Task: estimate the DFT-r2SCAN result for molybdenum at an interstitial site (Mo(i)) in zinc-blende ZnS.
Answer: shortest Mo–S bond length, q = +3 2.61 Å, shortest Mo–Zn bond length, q = +2 2.55 Å, shortest Mo–Zn bond length, q = +1 2.53 Å and shortest Mo–Zn bond length, q = 0 2.51 Å